DFT results

[r2SCAN shifted to the HSE06 gap] monoclinic Li4PtHfO6 (space group C2): RI (λ = 589 nm, ⊥ ab plane) = 2.06, refractive index along the a axis at 589 nm = 2.16, refractive index along the b axis at 589 nm = 2.16